Simulation summary

amorphous SiO₂ bearing 4.1 fluorine atoms per square nanometer, reaction aniline → NHPh* + H* (by N-H scission, opening one of the surface's Si-O bonds), 1.45 nm² supercell by r²SCAN+rVV10 (remark: one patch of a glass that a learned potential made; the slab has a lower form) → Bader charge of the reacting Si atom at the transition state 3.31 e, Bader charge of the reacting O atom at the transition state -1.57 e, Bader charge of the reacting N atom at the transition state -1.46 e, Bader charge of the reacting H atom at the transition state 0.56 e
low-density a-InGaZnO₄ (ρ = 5.24 g/cm³), Ga atom (bonded to 4 O; 3.27 Å from the defect) at interstitial H (charge +1; as a hydroxyl; nearest metals Ga at 2.3 Å, Zn at 2.6 Å, Zn at 2.8 Å, Ga at 3.3 Å and In at 3.5 Å) by r2SCAN meta-GGA (remark: not checked against measurements; a learned potential made the glass; without the cell's charged background, about 0.2 eV higher per unit of positive charge; with the core hole its sign may differ) → ΔEB(Ga 1s, initial state) with respect to the pristine-film Ga average -0.20 eV, change in the atom's initial-state Ga 1s binding energy on introducing the defect 0.03 eV
1,3-dimethylimidazol-2-ylidene adsorbed on Ru(0001), with a full layer of H in fcc hollows, adsorbed as the whole molecule, 0.99 per square nanometre by r²SCAN+rVV10 (remark: not checked against measurements; at best metastable, as a reacted form is lower in r2SCAN+rVV10) → E_slab+ads − E_slab − E_ads,free -1.19 eV
H-covered Ge(110), reaction GeCl2(g) + H* → GeHCl2* (insertion in a surface bond) at a surface Ge atom, 1.36 nm² cell by r²SCAN+rVV10 (remark: not checked against measurements) → adsorption energy before reaction, E(adsorbed) − E(separated) -0.62 eV, energy of the product relative to the separated reactants -1.13 eV
m-HfO₂, F-Si pair (Fᵢ–Si(Hf)), charge -1, C1 symmetry, local vibrational mode: the highest of 4, shared by the defect's Si and F by PBEsol at r²SCAN's lattice (remark: its lab check passed, but had no case like this) → harmonic vibrational wavenumber 1055 1/cm